r²SCAN+rVV10 gives tetragonal AgLiRuSc$_{3}$ (space group No. 139) a formation energy of -0.32 eV/atom.
rev-vdW-DF2 predicts that rhombohedral HfSeH$_{2}$ (space group No. 160) (biaxially strained by -1.5% in the (0001) plane) has a lowest optical phonon at the zone centre (negative if imaginary) of 168.1 cm⁻¹.